DFT results

Calculations on monoclinic ordered GaTe₀.₅Se₀.₂₅S₀.₂₅ in Pm with DFT (PBE) (remark: doubtful: it includes the strain energy of another functional's geometry) yield a formation energy from the elements of -0.46 eV atom⁻¹. Calculations on a sheet of Bi2Sb4Se2Te7 in Cm (2 layers) with PBE+D3 yield a computed VBM–CBM gap of 0.41 eV.